Calculated properties

## monoclinic HfO₂, substitutional niobium impurity at the hafnium site, charge 0, spin 1/2, about C1 symmetry, nucleus: Hf with 7 O at 2.05 to 2.24 Å, 3.4 Å from the atom with the most spin
DD-PBE0 on HSE06 geometries results
remark: hardly checked against measurements for such a metal; the isotropic part lacks core polarization
isotropic ¹⁷⁷Hf hyperfine coupling a: 6.29 MHz
axial ¹⁷⁷Hf hyperfine coupling b (A∥ = a + 2b): 0.52 MHz

## HfZrO₄ (Pc, no. 7), complex of a substitutional yttrium impurity at the hafnium site and a substitutional yttrium impurity at the zirconium site, polar orthorhombic phase, Hf and Zr in alternate (001) planes, charge -1, spin 1/2, about C1 symmetry, nucleus: Hf with 7 O at 2.06 to 2.22 Å, 2.12 Å from the atom with the most spin
PBEsol on HSE06 geometries results
remark: this charge is never the stable one; the isotropic part lacks core polarization
isotropic ¹⁷⁷Hf hyperfine coupling a: -14.2 MHz
axial ¹⁷⁷Hf hyperfine coupling b (A∥ = a + 2b): -0.40 MHz